First-principles data

| crystal | system | method | remark | result |
|---|---|---|---|---|
| dangling orbital on arsenic coordinated by two Ga and one Al in the vicinity of the interface that Al2O3 forms with the As-terminated (001) surface of GaAs | 1.0 Å into the GaAs from interface 2, the lower As-terminated (001) face of GaAs against Al2O3 | TASK | one site in one model; the same calculation in HSE06 failed its lab check on Si and SiC | E(+1/-1) − E_V, with E_V of GaAs 0.89 eV |
| Ga dangling bond (backed by three As) with added H near the interface of HfO2 on GaAs(110) | 0.9 Å into the GaAs from interface 1, the upper (110) face of GaAs against HfO2 | DFT-r2SCAN | one site in one model; one charge is only metastable; a lower structure may be missing; the same calculation in HSE06 missed its lab check | E(0/-2) − E_V, with E_V of GaAs 1.08 eV |